{"formula": "CaMgN₄Ta₂", "sg": "I4̄m2", "case": "-0.75% biaxial strain in the (001) plane", "xc": "PET-OMat-S (machine-learned potential)", "volume [Å³/atom]": 11.1}
{"formula": "HfO₆Pb₂Ti", "sg": "P4/mmm", "xc": "DFT (LDA)", "mean electron mass [m_e]": 0.27}
{"formula": "CdK₄P₂", "sg": "R3̄m", "case": "+1% uniaxial strain along [0001]", "xc": "HSE06@PBE", "computed band gap [eV]": 1.63}
{"formula": "WZ AlAs", "case": "+2% biaxial strain in the (0001) plane", "xc": "revPBE+D3(BJ)", "energy relative to the unstrained cell [meV/atom]": 9.251, "mean in-plane stress, positive in tension [GPa]": 3.261}